Computed values

[r²SCAN, at 300 K with vibrations] Ti4AlC2 (Cmcm): vibrationally corrected r²SCAN volume at 300 K = 13.33 Å3/atom
[HSE06] InAsTe (Pnma, orthorhombic): calculated direct band gap = 0.72 eV
[r2SCAN] alpha-Ga4GeO8: aa component of the lattice thermal conductivity tensor at 300 K (BTE with r2SCAN force constants) = 9.36 W m-1 K-1, r2SCAN lattice thermal conductivity κL in the b direction at 300 K from the phonon Boltzmann equation = 22.55 W m-1 K-1, c-axis κ_lat at 300 K from first-principles Boltzmann transport (r²SCAN) = 12.29 W m-1 K-1, MFP below which phonons contribute 50% of κ_lat at 300 K (r²SCAN, BTE) = 55.8 nm, isotopically pure average lattice thermal conductivity at 300 K (r2SCAN, BTE) = 15.20 W m-1 K-1, four-phonon contribution to the total scattering rate of heat-carrying phonons at 300 K (BTE, r2SCAN) = 4.4 %
[r2SCAN] Zr2Se3S3 (Pm, monoclinic): high-frequency dielectric constant = 8.56
[r2SCAN] SnMg2GeAs4 (I-4, tetragonal): magnetic moment per atom = 0.00 Bohr magnetons per atom
[Boltzmann equation in the hybrid HSE06, with Sr's mass set to 40.1] Zr7Sr2O16 (R-3, rhombohedral), temperature: 300, grain: 20, mass of: Sr, mass: 40.1: HSE06 Boltzmann-transport mean phonon thermal conductivity at 300 K with mass substitution on one element = 5.88 W m-1 K-1, largest principal value of the HSE06 BTE lattice thermal conductivity tensor at 300 K after mass substitution on one element = 6.32 W m-1 K-1, smallest principal value of the HSE06 BTE lattice thermal conductivity tensor at 300 K with the mass of one element artificially altered = 5.66 W m-1 K-1, HSE06 BTE anisotropy factor of κ_lat (max/min over directions) at T = 300 K with the mass of one atomic species changed = 1.12, directionally averaged lattice thermal conductivity of the isotopically pure crystal at 300 K from the Boltzmann transport equation using HSE06, with an altered atomic mass for one element = 5.91 W m-1 K-1, mean relative phonon linewidth at 300 K (BTE, HSE06, one element's mass changed) = 2.27 %
[r²SCAN+rVV10] Ca2BaP2 (P-3m1, trigonal): K0 = 44 GPa
[r2SCAN] ScSn3 (Pm-3m): calculated density = 6.85 g/cm³, formation energy with respect to competing phases = 147 meV/atom, energy of cohesion = 3.66 eV/atom, Fermi-level density of states = 0.62 per eV per atom
[r2SCAN] VZr15O32 (P1, triclinic): cell volume per atom = 11.7 Å3/atom
[r²SCAN, with independent particles] TiHfSb (Pnma, orthorhombic): imaginary refractive index k of the film at 365 nm = 2.34, Re(ñ) of the film at 365 nm = 2.61
[r²SCAN+U] Fe3VP4O16 (Pm, monoclinic): calculated density = 3.59 g/cm³, formation energy with respect to competing phases = 12 meV/atom
[r2SCAN] Pd6Co7 (R-3m, rhombohedral): K0 = 194 GPa